[r²SCAN] BaCaSn (Pnma), (101) face: γ_surf = 0.57 J/m²
[r2SCAN+rVV10] MgHf3O (Pm-3m), (221) face: γ_surf = 1.86 J/m²
[r2SCAN+rVV10] ScIn3P4 (P6_3mc), (20-23) face: γ_surf = 0.94 J/m²
[r²SCAN] Ba4Nb3F23 (Cc), (11-1) surface: γ_surf = 0.44 J/m²